Simulation summary

When WHf3Se8 (Pmm2, #25) is calculated with r²SCAN+D3(BJ), the average DOS within approximately ±0.4 eV of the Fermi level is 0.327 states/eV per atom. When ReTiMo2Te8 (Pmm2, #25) is calculated with GGA-PBE, the average DOS within approximately ±0.4 eV of the Fermi level is 0.592 states/eV per atom, the spin polarisation near the Fermi level is 1.72 % and the largest on-site spin moment is 0.152 Bohr magnetons. When O substituting for N in Hf3CN2 (P-3m1) (1 in 8) is calculated with GGA-PBEsol, the average DOS within approximately ±0.4 eV of the Fermi level is 0.264 states/eV per atom. We ran r²SCAN on a sheet of Sn2GeTe6 and found that its average DOS within approximately ±0.4 eV of the Fermi level is 0.507 states/eV per atom. We ran GGA-PBEsol on HfZrN2 (P4/mmm, #123) and found that its average DOS within approximately ±0.4 eV of the Fermi level is 0.316 states/eV per atom, its G_VRH is 164.3 GPa, its polycrystalline Young's modulus (Hill) is 412.5 GPa, its ΔE_mix vs. Fm-3m HfN and Fm-3m ZrN is 2.889 meV atom⁻¹, its νH is 0.255 and its vL (polycrystal) is 6.839 km/s. We ran GGA-PBEsol on η2-AlCu and found that its average DOS within approximately ±0.4 eV of the Fermi level is 0.212 states/eV per atom. When a neutral B interstitial in TiNi2AuZn2 (P4mm) (24-atom cell) is calculated with r²SCAN, the average DOS within approximately ±0.4 eV of the Fermi level is 0.584 states/eV per atom. We ran GGA-PBE on a neutral native magnesium interstitial in LiCaMg2 (P4/mmm, #123) (32-site supercell) and found that its average DOS within approximately ±0.4 eV of the Fermi level is 0.594 states/eV per atom.